First-principles data

With r2SCAN, we obtain for As replacing Hf (AsHf) in m-HfO$_{2}$ (μ$_{tot}$(q = 0) = 1 μB, μ$_{tot}$(q = -1) = 0 μB) (remark: one charge is never the lowest (negative U)) a configuration-coordinate difference ΔQ between the q = 0 and q = -1 equilibrium geometries of 2.06 amu^½ Å and a largest shift in atomic position between the relaxed 0 and -1 charge states of 0.20 Å.

With HISS, we obtain for C on Si's site next to interstitial H in beta-Si3N4 (P63/m) (net spin 1 μB at charge 0 and 0 μB at charge -1, in a metastable form at charge -1) (remark: one charge is never the lowest (negative U); it has rearranged away from the named sites) a configuration-coordinate difference ΔQ between the q = 0 and q = -1 equilibrium geometries of 1.43 amu^½ Å and a largest shift in atomic position between the relaxed 0 and -1 charge states of 0.35 Å.